Computed values

compound	symmetry	system	theory	remark	net unpaired spin inside the atomic Voronoi polyhedron [electrons]	PAW-sphere s spin population of the atom [electrons]	local p-channel spin population (PAW-sphere projection) [electrons]	atomic d spin population ρ_d (PAW sphere) [electrons]
zinc-blende SiGe	F-43m	vacancy of Ge, an ordered alloy, charge -3, spin 1/2, about C2v symmetry, nucleus: Si with 3 Ge at 2.47 to 2.56 Å and 1 Si at 2.73 Å, with the most spin, mean of 2 alike	HSE06	a lower, rearranged state exists; the state is in doubt	0.181	0.058	0.037	0.002